Computed values

ordered Hf0.2Zr0.4Ti0.4N (C2/m, No. 12), neutral Hf on the Zr site, supercell size: 30 atoms by r2SCAN+SOC → DOS near EF (about ±0.4 eV) 0.364 states/eV per atom
PdGa5 (I4/mcm) by DFT (PBE) (remark: doubtful) → DOS near EF (about ±0.4 eV) 0.240 states/eV per atom
ZnAl2 (P-3m1, No. 164) by DFT (LDA) → DOS near EF (about ±0.4 eV) 0.366 states/eV per atom
TiNiCd (P-62m, No. 189), Au replacing Ni (next to 3 Cd, 2 Ni and 6 Ti), dopant: Au, 11.1% by DFT (PBE) → DOS near EF (about ±0.4 eV) 0.904 states/eV per atom